First-principles data

| Formula | Space group | Functional | Volume [Å³ per atom] |
|---|---|---|---|
| monoclinic CdSnAsSb | Cm | PET-OMat-S (machine-learned potential) | 33 |
| monoclinic Ag9Cu | C2/m | PET-OMAD-S (machine-learned potential) | 16 |
| trigonal InGaTe | P3m1 | PBEsol | 26 |
| monoclinic Mn6Fe3Co2Ni | Cm | MEAM (force field) | 12 |
| monoclinic MgGaAlS3Se | Cm | MACE-MPA-0 (machine-learned potential) | 24 |
| rhombohedral LiRuO3 | R-3c | PBEsol | 10 |
| orthorhombic ordered CdS0.4Se0.6 | Imm2 | Stillinger-Weber (force field) | 27 |
| monoclinic ordered BaZn0.75Cd0.25OS | Cm | SevenNet-0+D3(BJ) (machine-learned potential) | 22 |
| tetragonal CsPbCl2Br | P4/mbm | PBEsol | 36 |
| Y3CuZn2 | P4/mmm | r2SCAN+D3(BJ)-ATM | 22 |
| cubic BaCaScTaO6 | F-43m | PBEsol | 13 |
| tetragonal ordered Zr0.5Ti0.5V2Ge2 | P4/m | PBEsol | 15 |